Computed values

Q: What does r2SCAN+rVV10 with HSE06 band edges give for the NaCl(100)/RbYS2(10-11) heterojunction?
A: The valence offset (film less substrate) is -2.22 eV and the conduction offset (film less substrate) is 1.24 eV.

Q: What does r2SCAN+rVV10 with HSE06 band edges give for the SrSe(100)/Cu3AsS4(110) heterojunction?
A: The valence offset (film less substrate) is -0.370 eV and the conduction offset (film less substrate) is 1.60 eV.

Task: estimate the r2SCAN+rVV10 with HSE06 band edges result for the Ge(110)/PbZrO3(001) heterojunction.
Answer: valence offset (film less substrate) 2.65 eV and conduction offset (film less substrate) -0.213 eV

Q: What does r2SCAN+rVV10 with HSE06 band edges give for the AlN(10-10)/MnF2(100) heterojunction?
A: The valence offset (film less substrate) is 0.323 eV and the conduction offset (film less substrate) is 1.15 eV.

Q: What does r2SCAN+rVV10 with HSE06 band edges give for the c-BN(110)/SrNb2O6(010) heterojunction?
A: The valence offset (film less substrate) is 1.62 eV and the conduction offset (film less substrate) is 2.90 eV.

Q: What does r2SCAN+rVV10 with HSE06 band edges give for the CsCl(110)/CuInSe2(110) heterojunction?
A: The valence offset (film less substrate) is -3.30 eV and the conduction offset (film less substrate) is 2.55 eV.

Q: What does r2SCAN+rVV10 with HSE06 band edges give for the ZrMo2O8(20-1)/BaS3(101) heterojunction?
A: The valence offset (film less substrate) is -3.56 eV and the conduction offset (film less substrate) is -1.68 eV.

Task: estimate the r2SCAN+rVV10 with HSE06 band edges result for the hexagonal CdS(0001)A/rhombohedral Ga2O3(0001) heterojunction.
Answer: valence offset (film less substrate) 1.46 eV and conduction offset (film less substrate) -0.980 eV

Task: estimate the r2SCAN+rVV10 with HSE06 band edges result for I4/mmm Th2N2Te(102) on R-3m Ba2NF(10-14).
Answer: valence offset (film less substrate) 0.707 eV and conduction offset (film less substrate) 0.914 eV

Task: estimate the r2SCAN+rVV10 with HSE06 band edges result for the Li2S(111)/tetragonal BaTiO3(100) heterojunction, coincidence cell 3.
Answer: valence offset (film less substrate) 1.40 eV and conduction offset (film less substrate) 2.44 eV

Q: What does r2SCAN+rVV10 with HSE06 band edges give for the GaSb(110)/RbHoSe2(10-14) heterojunction (remark: 4f levels left out)?
A: The valence offset (film less substrate) is 1.14 eV and the conduction offset (film less substrate) is -0.814 eV.

Q: What does r2SCAN+rVV10 with HSE06 band edges give for the GaSb(110)/BaCeO3(001) heterojunction?
A: The valence offset (film less substrate) is 3.11 eV and the conduction offset (film less substrate) is -0.174 eV.

Task: estimate the r2SCAN+rVV10 with HSE06 band edges result for the GdTaO4(001)/CaMoO4(001) heterojunction (remark: 4f levels left out).
Answer: valence offset (film less substrate) 0.0959 eV and conduction offset (film less substrate) 0.879 eV

Q: What does r2SCAN+rVV10 with HSE06 band edges give for Pm-3m BaSnO3(100) on I4/mmm Rb2HgO2(001)?
A: The valence offset (film less substrate) is 0.834 eV and the conduction offset (film less substrate) is 0.0249 eV.

Q: What does r2SCAN+rVV10 with HSE06 band edges give for the NaH(100)/CaO(100) heterojunction?
A: The valence offset (film less substrate) is 0.436 eV and the conduction offset (film less substrate) is 0.0202 eV.

Q: What does r2SCAN+rVV10 with HSE06 band edges give for the cubic ZnS(100)/SrCO3(100) heterojunction, coincidence cell 3?
A: The valence offset (film less substrate) is 1.69 eV and the conduction offset (film less substrate) is -1.31 eV.

Q: What does r2SCAN+rVV10 with HSE06 band edges give for the LiCl(100)/ZnO(10-10) heterojunction?
A: The valence offset (film less substrate) is -1.09 eV and the conduction offset (film less substrate) is 4.29 eV.

Q: What does r2SCAN+rVV10 with HSE06 band edges give for the GeS(001)/InSe(0001) (P-6m2) heterojunction?
A: The valence offset (film less substrate) is 0.581 eV and the conduction offset (film less substrate) is 1.17 eV.

Q: What does r2SCAN+rVV10 with HSE06 band edges give for Fm-3m SrF2(111) on R-3m RbNdS2(0001) (remark: 4f levels left out)?
A: The valence offset (film less substrate) is -5.94 eV and the conduction offset (film less substrate) is 0.0515 eV.

Task: estimate the r2SCAN+rVV10 with HSE06 band edges result for P4/nbm BaAl2Te4(100) on R-3c TeO3(11-20).
Answer: valence offset (film less substrate) 2.92 eV and conduction offset (film less substrate) 1.78 eV

Q: What does r2SCAN+rVV10 with HSE06 band edges give for the ZnO(0001)A/cubic GaN(111)B heterojunction, coincidence cell 2?
A: The valence offset (film less substrate) is -1.29 eV and the conduction offset (film less substrate) is -1.77 eV.
Measurements on the interface of GaN with ZnO find a valence band offset of 0.8 eV (GaN's edge is the higher, film, ZnO grown by plasma-enhanced MBE, XPS/UPS) and a conduction band offset of 0.7 eV (GaN's edge is the higher, film, sputtered ZnO, XPS).

Task: estimate the r2SCAN+rVV10 with HSE06 band edges result for the CaWO4(101)/monoclinic BiVO4(11-1) heterojunction, coincidence cell 2.
Answer: valence offset (film less substrate) -1.16 eV and conduction offset (film less substrate) 1.28 eV

Q: What does r2SCAN+rVV10 with HSE06 band edges give for the Si(111)/BAs(110) heterojunction?
A: The valence offset (film less substrate) is 0.158 eV and the conduction offset (film less substrate) is -0.481 eV.

Q: What does r2SCAN+rVV10 with HSE06 band edges give for the NaF(100)/ZnSe(110) heterojunction?
A: The valence offset (film less substrate) is -4.12 eV and the conduction offset (film less substrate) is 2.37 eV.

Task: estimate the r2SCAN+rVV10 with HSE06 band edges result for P21/c ZrO2(110) on C2/m Zn2V2O7(110).
Answer: valence offset (film less substrate) 0.402 eV and conduction offset (film less substrate) 2.15 eV

Task: estimate the r2SCAN+rVV10 with HSE06 band edges result for the SrTiO3(110)/SrNb2O6(010) heterojunction.
Answer: valence offset (film less substrate) 0.696 eV and conduction offset (film less substrate) -0.479 eV

Task: estimate the r2SCAN+rVV10 with HSE06 band edges result for the PbClF(001)/YPO4(110) heterojunction.
Answer: valence offset (film less substrate) 0.755 eV and conduction offset (film less substrate) -2.83 eV

Q: What does r2SCAN+rVV10 with HSE06 band edges give for the ZnSb2O6(100)/MgSb2O6(100) heterojunction?
A: The valence offset (film less substrate) is 0.0329 eV and the conduction offset (film less substrate) is -0.427 eV.

Q: What does r2SCAN+rVV10 with HSE06 band edges give for Fm-3m Ar(100) on Pa-3 FeS2(100)?
A: The valence offset (film less substrate) is -5.06 eV and the conduction offset (film less substrate) is 3.12 eV.

Q: What does r2SCAN+rVV10 with HSE06 band edges give for the KF(100)/CaF2(110) heterojunction?
A: The valence offset (film less substrate) is -0.180 eV and the conduction offset (film less substrate) is -1.27 eV.

Q: What does r2SCAN+rVV10 with HSE06 band edges give for the BaHI(001)/BaNiO3(11-20) heterojunction?
A: The valence offset (film less substrate) is 2.32 eV and the conduction offset (film less substrate) is 2.62 eV.

Q: What does r2SCAN+rVV10 with HSE06 band edges give for the ScAlN2(110) [wurtzite (10-10)]/Zn3Mo2O9(001) heterojunction?
A: The valence offset (film less substrate) is 1.73 eV and the conduction offset (film less substrate) is 1.53 eV.